Calculated properties

rev-vdW-DF2 run on hydroxylated monoclinic HfO2(001) slab carrying 7.6 bridging OH groups per square nanometer, band of the O-H stretch of weakly hydrogen-bonded OH bonded to two Hf (one mode per cell) at the reacting site before the step O-H* + O-HfCl3* → (O)2HfCl2* + HCl (earlier: HfCl4 binds at O-H and loses Cl as HCl; one surface proton had also moved), lateral cell size 1.1 nm² (remark: not checked against measurements) finished: infrared band strength per cell for out-of-plane polarisation = 39 km/mol
hybrid DFT (HSE06) run on N_O near the SiO2/Si3N4 interface, 5.2 Å deep in the a-SiO2 layer measured from interface 2, bonded to 2 Si (remark: one site in one model; not converged with the cell's size; this method missed its lab check) finished: U_eff (q = 0) = 1.94 eV
DD-RSH-CAM run on MgZnSe2 (P-4m2), point defect Pt_Mg, ordered phase of the alloy (remark: a charge may not be stable) finished: most positive thermodynamically stable charge state = 2 e
hybrid DFT (HSE06) run on (001)Ge/GeO2 structure, Ge atom (bonded to 3 Ge at 2.45 to 2.46 Å; 3.9 Å from the defect's centre; 0.8 Å into the Ge from the interface) at interstitial H (charge 0; spin moment 1 μB; 2.4 Å into the amorphous GeO2 from the interface) in a stack (remark: one small model of the interface; the H stays a proton, with its electrons on the stack's own atoms) finished: net charge on Ge from ground-state IAO population analysis = 0.01 e
binary-encounter-Bethe (BEB) theory on G0W0 levels//ωB97X-D3(BJ) run on gaseous (SiH3)2O, name: disiloxane (remark: not checked against measurements) finished: ⟨σ_ion v⟩ for Maxwellian electrons at kT_e = 2 eV = 1.4e-16 m³/s, ⟨σ_ion v⟩ for Maxwellian electrons at kT_e = 3 eV = 1.5e-15 m³/s, ⟨σ_ion v⟩ for Maxwellian electrons at kT_e = 5 eV = 1.2e-14 m³/s, ⟨σ_ion v⟩ for Maxwellian electrons at kT_e = 10 eV = 6.7e-14 m³/s
r2SCAN+rVV10 run on amorphous Ga2O3, reaction Ga-O + H2S → Ga-SH + H-O of one molecule with one Ga-O bond, at one 1.85 Å bond picked as typical, with the attacked Ga bonded to 5 O, and the leaving O to 2 Ga at an angle of 126° to the bond, in the product (remark: a learned potential made the glass; other bonds change too; the attacked bond doesn't fully break) finished: Bader charge on Ga at the site of attack = 1.98 e, net Bader charge on the departing O = -1.30 e, AIM charge on the sulfur atom from the reactant molecule = -0.48 e, partial charge (Bader) on the transferred H = 0.66 e
r2SCAN+rVV10 run on bare (110)-oriented W, band of the Hf-Cl stretch of Cl bonded to Hf and W (one mode per cell) at the reacting site after the step HfCl4 → HfCl3* + Cl*, lateral cell size 1.1 nm² (remark: such values missed their lab check in r2SCAN+rVV10; the product may have lower forms) finished: ω_harm = 304 1/cm
ωB97M-V/SMD//B3LYP-D4 run on the intermediate in the aqueous oxidation of the Si-P bond of SiH2(OH)-PH2 (a cluster model of phosphorus-doped silicon) by H2O2 with F⁻, 3 further explicit waters, etchant at 1 mol/L, its parts already together, multistep oxidation; at this point: adduct finished: Si-P Wiberg bond order (bond to the leaving group) = 0.90, intrinsic atomic orbital (IAO) charge on the Si center = 1.03 e, IAO-derived partial atomic charge on the P being displaced = -0.22 e
HSE06-D3(BJ)//r2SCAN+rVV10 run on β-Si3N4(0001) with 6.0 NH2 and 6.0 NH per nm², etch step (*N)2(*NH)Hf(NH2) + HF(g) → (*N)2(*NH)HfF + NH3(g) (HF replacing NH2; Hf in place of the reacting Si atom; the site also has a dative bond to *NH), 1.50 nm² cell (remark: not checked against measurements; a proton is already shared or passed in the adsorbed state) finished: E_ads of the reactant (negative if bound) = -1.00 eV
r2SCAN-D4/SMD//B3LYP-D4 run on wet-chemical Ge-Si bond oxidation in SiGe (GeH(SiH3)(OH)-SiH3 cluster) by aqueous H2O2 containing NH3, 1 mol dm⁻³ preassociated etchant, 3 further water molecules treated explicitly, oxidation in more than one elementary step (remark: this method missed its lab check; ωB97M-V's barriers for Ge and SiGe are far above those from measured etch rates) finished: overall free-energy barrier ΔG‡ (25 °C, largest climb from the reactants or any earlier minimum) = 44.8 kJ/mol, common logarithm of the transition-state theory (TST) rate per bond per second with 1 molar pre-associated etchant at 25 °C = 4.9
hybrid DFT (HSE06) run on 4H-silicon carbide, C_i-Ti_Si complex, 4H polytype, charge +1, spin 1/2, on the quasi-cubic site of Si, about Cs symmetry, nucleus: Si with 4 C at 1.78 to 1.86 Å, 2.79 Å from the atom with the most spin (remark: this charge is never the stable one) finished: atomic spin population (Voronoi partitioning) = 0.045 electrons, s-orbital spin population in the atom's PAW sphere = 0.007 electrons, site-projected net spin of p character (PAW sphere) = 0.032 electrons, atomic d spin population ρd (PAW sphere) = 0.006 electrons
hybrid DFT (HSE06) run on interstitial H near the interface of SiO2 on Si0.5Ge0.5(001) strained to Si, 1.1 Å into the amorphous SiO2 from interface 2, bonded to 1 O at charge +1, bonded to 1 Si at charge -1 (remark: one site in one model; shallow levels aren't counted; its rebonding leaves an atom further out short of a bond) finished: stable charge state at the VBM of Si0.5Ge0.5 = 1 e, equilibrium charge state with EF at the conduction band edge of Si0.5Ge0.5 = -1 e
HSE06 on r2SCAN geometries run on amorphous-phase In2O3, O atom (bonded to 3 In at 2.05 to 2.21 Å), pristine, quenched model 7 (remark: such values missed their lab check; a learned potential made the glass) finished: C_Q(¹⁷O) = -5.48 MHz
r2SCAN ΔSCF on r2SCAN+rVV10 geometries run on α-cristobalite SiO2(101) with 4.9 single silanols per nm², Ni atom (in C5H5Ni; bonded to 5 C, and to O of the surface) of the adsorbed product of the step O-H* + NiCp2 → O-Ni(C5H5)* + CpH, coverage 0.61 per nm² (remark: not checked against measurements; the product may have lower forms; about the mean of a spin-split line; functionals disagree widely; less sure for a transition metal in a compound) finished: Ni 2p3/2 XPS shift due to initial-state effects, relative to Ni with 4 bonded C neighbors in Ni(CO)4 vapor = -0.75 eV
r2SCAN with half a core hole run on a-In-Zn-O (cation ratio In:Zn = 1:5), O atom (neighbours Zn at 1.94 Å (which has 4 O), Zn at 2.02 Å (4 O), In at 2.11 Å (5 O), In at 2.31 Å (5 O); 2.4 Å from the defect) at an O vacancy (charge +2; the missing O was bonded to 2 In and 2 Zn; nearest metals Zn at 2.3 Å, Zn at 2.4 Å, In at 2.4 Å, In at 2.7 Å and Zn at 2.9 Å) (remark: such values missed their lab check; a learned potential made the glass) finished: O K-edge XANES onset shift (same atom, with defect minus without) = -0.08 eV, defect-induced shift of the same atom's O K-edge absorption centroid = -0.32 eV
rev-vdW-DF2 run on rutile SnO2, clean (110) surface, ordered monolayer of the phosphonic acid C8H19O3P (R-PO(OH)2 → RPO3H* + H*, R = octyl, H* on a surface anion) (remark: not checked against measurements; sensitive to the slab's thickness; a small difference, which magnifies errors; at one density or more, not every molecule is bonded to the surface; at one density or more, a proton has passed between the heads, so the equation gives their average form) finished: reaction energy per additional molecule as coverage goes from 3.11 to 4.66 nm⁻² (negative if favourable) = -1.7 eV